When Ni4Cu2Al [P21/m] is calculated with r²SCAN, the enthalpy of formation is -0.17 eV atom⁻¹.
We ran r²SCAN on Ba2PtAuAl4 [Amm2] and found that its enthalpy of formation is -0.72 eV atom⁻¹.